Simulation summary

At the r2SCAN level, In-on-Si substitutional defect near the amorphous SiO₂/amorphous InGaZnO₄ heterointerface (2.1 Å deep in the a-SiO₂ layer measured from interface 2, bonded to 4 O) (remark: one site in one model; a metastable level in HSE06; includes a wider rearrangement of the stack; not converged with the cell's size; the same calculation in HSE06 missed its lab check) shows a 0/-1 CTL referenced to the VBM of amorphous InGaZnO₄ of 0.09 eV.